First-principles data

Formula	Symmetry	Theory	Theoretical QP gap E_g (G₀W₀, no e–h interaction) [eV]
CsBeVO4	F-43m	G0W0 from r2SCAN, before the exciton	5.96
Cs2BrClF2	I4mm	G0W0 from r2SCAN, before the exciton	6.10
Ca2LiIO6	R-3	G0W0 from r2SCAN, before the exciton	5.93
Sr2LuIn3O8	Pmn21	G0W0 from r2SCAN, before the exciton	4.38
Cd2RuH6	R-3	G0W0 from r2SCAN, before the exciton	3.82
Al2CaSe4	Cccm	G0W0 from r2SCAN, before the exciton	4.54